tetragonal titanium aluminide (TiAl) (P4/mmm), F_i migration, at the highest saddle for diffusion in three dimensions, F next to 1 Al and 2 Ti by r2SCAN (remark: run without spin, though r2SCAN would give the crystal moments) → vibrational energy ħω of F in the fixed host (lower of two modes across the path) 40 meV, vibrational energy ħω of F in the fixed host (higher of two modes across the path) 68 meV
low-k OSG Si-C scission by F⁻(aq) with NH4⁺(aq) (cluster model Si(OSiH3)3-CH3), 3 further explicit waters, etchant at 1 mol/L, its parts already together, direct path with no adduct by PBE0-D3(BJ)/SMD//B3LYP-D4 (remark: this method missed its lab check) → Gibbs energy of the reactant complex relative to the separated reactants (25 °C) 32.8 kJ/mol, Gibbs energy of the transition state relative to the separated reactants (Si-F forms, Si-C breaks and H transfer, 25 °C) 186.7 kJ/mol, Gibbs energy of the product complex relative to the separated reactants (25 °C) -48.9 kJ/mol
elementary step CH2CN* + * → CHCN* + H* on Co(0001) by harmonic transition-state theory on RPBE//rev-vdW-DF2 → log10 of the forward rate constant in s⁻¹ (200 °C) 4.0, log10 of the forward rate constant in s⁻¹ (300 °C) 5.6, log10 of the forward rate constant in s⁻¹ (400 °C) 6.7, log10 of the backward rate constant in s⁻¹ (300 °C, per site at unit coverages) 7.3
non-crystalline Ga2O3, Ga atom (bonded to 5 O; 2.94 Å from the defect) at an O vacancy holding one H (charge -1; as H on metal; the missing O was bonded to 3 Ga; nearest metals Ga at 1.3 Å, Ga at 1.6 Å, Ga at 2.6 Å, Ga at 3.5 Å and Ga at 3.5 Å) by r2SCAN (remark: not checked against measurements; a learned potential made the glass; metals trap two of the electrons, and in HSE06 such forms are almost never as stable as charge +1; without the cell's charged background, about 0.2 eV higher per unit of positive charge; with the core hole its sign may differ) → initial-state Ga 1s binding-energy shift (relative to its element's mean in the defect-free film) -0.24 eV, initial-state Ga 1s binding-energy shift (relative to the same atom without the defect) -0.07 eV
silicon–oxygen bond rupture by F⁻ in water for the Si(OH)3–OTi(OH)3 cluster representing titanium silicate, 3 further explicit waters, etchant at 1 mol/L, associative path by LC-ωPBE-D3(BJ)/SMD//B3LYP-D4 (remark: this method missed its lab check; the metal has fewer neighbors than in many solids, so may react far more easily than its film; the metal may hold too few waters; forms with a further bridge, which can be much lower, were left out) → Gibbs energy barrier at 25 °C (largest rise from the reactants or any minimum reached first) 49.2 kJ/mol, log10 of the Eyring rate per bond in s⁻¹ (25 °C, 1 mol/L of etchant) 4.2
gaseous ZrCl(OMe)⁺, doublet, cation of: chloro(methoxo)zirconium by ωB97X-D3(BJ) → Hirshfeld charge on the Zr atom 1.08 e, Hirshfeld charge on the Cl atom -0.09 e, Hirshfeld charge on the methoxo ligand 0.00 e, Hirshfeld spin population on the Zr atom 0.98, Hirshfeld spin population on the Cl atom 0.01, Hirshfeld spin population on the methoxo ligand 0.01
zinc-blende boron arsenide, P_B, charge +2, no free-carrier scattering, 1e20 defects/cm³, 300 K, relaxation-time approximation by PBEsol (partly with r2SCAN force constants) + T-matrix and Boltzmann transport (remark: the same calculation in r2SCAN missed its lab check on dopants that give free carriers; from a small supercell, whose images affect the defect strongly) → phonon frequency (below which 50% of the heat is carried) 4.6 THz, phonon mean free path (below which 50% of the heat is carried) 350 nm
the reaction SiH3SiH2* → SiH3* + SiH2* on Si-terminated hexagonal MoSi2(10-11) by harmonic transition-state theory on optB88-vdW//rev-vdW-DF2 (remark: the same calculation in rev-vdW-DF2 missed its lab check on barriers; further bonds break past the saddle) → log10 of the backward rate constant in s⁻¹ (300 °C, per site at unit coverages) 6.1
clean (100) surface of TiN, reaction C6H9* + H2 → hexyne + H* at a full inhibitor layer of 3-hexyne (bound by hexyne → C6H9* + ½ H2; 2.8 per nm²), 1.78 nm² cell, gas at 10 Pa by transition-state theory on optB88-vdW//r2SCAN+rVV10 (remark: r2SCAN+rVV10 missed its lab check on layers' densities and losses; the loss may only thin the layer) → log10 of the net rate per site in s⁻¹, ignoring competing reactions (150 °C) -3.6, log10 of the net rate per site in s⁻¹, ignoring competing reactions (250 °C) -2.3, log10 of the net rate per site in s⁻¹, ignoring competing reactions (350 °C) -1.6, log10 of the net rate per site in s⁻¹, ignoring competing reactions (450 °C) -1.0
product complex of the gas-phase silylation Ir(EtCp)(chd) + SiH4 → Ir(SiH3)(chd) + EtCpH, singlet; EtCpH: 1-ethylcyclopentadiene, chd: 1,3-cyclohexadiene by r2SCAN-D4//ωB97X-D3(BJ) (remark: not checked against measurements) → enthalpy at 298 K relative to the separated reactants -26.5 kJ/mol
β-Si3N4(0001) with 6.0 NH2 and 6.0 NH per nm², adsorbed product of the step N-H* + SiCl4 → N-SiCl3* + HCl, coverage 0.67 per nm² by r2SCAN on r2SCAN+rVV10 geometries (remark: the product may have lower forms) → shift of the vacuum level by the adsorbate (relative to the adsorbate-free surface) 0.63 eV
gaseous Sr(OH), name: hydroxostrontium by binary-encounter-Bethe (BEB) theory on Hartree-Fock orbitals with an ωB97M-V threshold (remark: not checked against measurements) → total electron-impact ionization cross section at 8 eV 2.69 Å², total electron-impact ionization cross section at 10 eV 3.78 Å², total electron-impact ionization cross section at 12 eV 4.57 Å², total electron-impact ionization cross section at 15 eV 5.53 Å², total electron-impact ionization cross section at 20 eV 6.53 Å², total electron-impact ionization cross section at 30 eV 7.28 Å²
monoclinic IGZO (InGaZnO4) (P2/m), Ag_Ga, Ga and Zn ordered in rows, charge -1, spin 1/2, about Cs symmetry, nucleus: In with 6 O at 2.16 to 2.23 Å, 3.68 Å from the atom with the most spin by PBEsol on HSE06 geometries → quadrupole coupling eQVzz/h of ¹¹⁵In 186 MHz, net spin on the atom (in its Voronoi cell) 0.000 electrons
oxygen vacancy near the interface of germanium (001) with GeO2, 0.6 Å into the amorphous GeO2 from interface 1, total charge 0, reaction: Ge-Ge + H2O → Ge-OH + H-Ge by HSE06 (remark: one path at one site in one model; an end point may not be fully relaxed; may include a change elsewhere in the stack; not checked against measurements) → energy of the initial state relative to the neutral site alone and H2O in the gas 0.25 eV, energy of the transition state relative to the neutral site alone and H2O in the gas 0.68 eV, energy of the final state relative to the neutral site alone and H2O in the gas -0.30 eV
wurtzite ZnO, 180° domain wall, (21-30) wall plane, an IDB* with a kink every 2½ cells, whose step moves those kinks, at +2% biaxial strain across the polar axis by r2SCAN+rVV10 → mean bond length of Zn (inside a domain) 1.981 Å, mean bond length of Zn (at the wall) 1.981 Å, mean bond length of Zn (at the moving wall's transition state) 1.990 Å
interstitial H in amorphous In-Ga-Zn oxide (In:Ga:Zn = 10:1:1), 177-atom sample no. 6 by HSE06 (relaxed in HSE06) (remark: a learned potential made the glass; not checked against measurements; the RPA puts such levels lower in energy) → transition level below conduction band (+1/-1, between each charge's most stable site, counting only the hydride at -1) -1.12 eV, transition level below conduction band (+1/-1, between each charge's most stable site) -1.12 eV
reaction RhO(EtCp)* → RhO* + (EtCp)* on Rh(111) by rev-vdW-DF2 (remark: this method puts whole depositions too far uphill) → reaction energy (each species adsorbed separately) 0.19 eV
SiI2N(C(CH3)(NCH3))(CH3)* → SiIN(C(CH3)(NCH3))(CH3)* + I* on the Si-terminated NiSi2(111) surface by r2SCAN+rVV10//rev-vdW-DF2 (remark: not checked against measurements) → reaction energy (each species adsorbed separately) -0.54 eV
HfSiO4 (I41/amd), vacancy of O next to interstitial H, charge -3, C1 symmetry, local vibrational mode: the highest of 2, mainly a stretch of Hf-H by r2SCAN → isotope shift of the harmonic wavenumber (D in place of the defect's H) -489.0 cm-1, harmonic H/D wavenumber ratio (D in place of the defect's H) 1.404
O at an interstitial site in a-In2O3, at a site where it rests at charge 0 as a peroxide ion, with O bonded to In at 2.12 Å, In at 2.20 Å, and O bonded to In at 2.17 Å, In at 2.21 Å by HISS (remark: a learned potential made the glass; not checked against measurements, and a related check on crystals missed; a single hole may be bound too weakly; one site in one model) → effective correlation energy U -1.15 eV
gaseous Co(C2Me2)(CO)(NO), name: (2-butyne)(carbonyl)(nitrosyl)cobalt by ωB97M-V//ωB97X-D3(BJ) (remark: not checked against measurements; spin-contaminated; not a one-electron transition, so may not be a spectrum's first strong band) → anion vertical detachment energy 1.37 eV
oxygen vacancy (V_O) in amorphous indium gallium zinc oxide with In:Ga:Zn = 1:3:2, mean over samples by DD-PBE0 + transition-state theory with r2SCAN prefactors (remark: a learned potential made the glass; not checked against measurements) → log10 of the defect's diffusivity in cm²/s (at 100 °C, Fermi level at the conduction band minimum, with trapping at charge 0) -38.3, log10 of the defect's diffusivity in cm²/s (at 200 °C, Fermi level at the conduction band minimum, with trapping at charge 0) -30.3, log10 of the defect's diffusivity in cm²/s (at 300 °C, Fermi level at the conduction band minimum, with trapping at charge 0) -25.1, log10 of the defect's diffusivity in cm²/s (at 400 °C, Fermi level at the conduction band minimum, with trapping at charge 0) -21.5
free-standing (100)-cut slab of Pbca TiO2 (brookite) containing 6 layers of metal atoms, indexed on a 9.2 × 5.4 × 5.1 Å cell, with 1 NH3 taken up on each face per 28 Å² cell by HSE06 on r2SCAN+rVV10 geometries (remark: not checked against measurements; sensitive to the arrangement of H; the k-mesh can miss a band edge) → ionisation energy (mean of both faces) 6.92 eV, electron affinity (mean of both faces) 3.05 eV, calculated band gap (counting any surface states) 3.86 eV
gas-phase ion-pair formation e⁻ + SiI(NMe2)3 → SiI(NMe2)2⁺ + NMe2⁻ + e⁻ by PBE0-D3(BJ)//ωB97X-D3(BJ) (remark: not checked against measurements) → thermochemical threshold energy at 0 K 9.31 eV